formula, space group, system, method, remark, result
InAlO3 (indium aluminum oxide), R3m, "(11-20) biaxial strain, ε = -1%", AM05, doubtful, hole mass (harmonic mean over directions) 1.504 m_e
MnFeNi4Pt2, P-4m2, -, PET-OMat-S (machine-learned potential), without LO-TO splitting, highest zone-center phonon frequency 248 cm-1